DFT (r2SCAN) predicts that Y2CaH4O2 (space group I4/mmm, no. 139) (remark: or more) has an electron mass in the heaviest direction of 50 mₑ.
DFT (r2SCAN) predicts that Si12O23 (space group P21, no. 4) (remark: or more) has an electron mass in the heaviest direction of 50 mₑ and a hole mass in the heaviest direction of 50 mₑ.
r2SCAN+rVV10 gives CrBa2Se2Br2 (space group I4/mmm, no. 139) (remark: or more) an electron mass in the heaviest direction of 50 mₑ.
a calculation of effective masses (r2SCAN on HSE06+D3's structure, without spin-orbit coupling) gives TaNbO4Br2 (space group Pm) (remark: or more) an electron mass in the heaviest direction of 50 mₑ.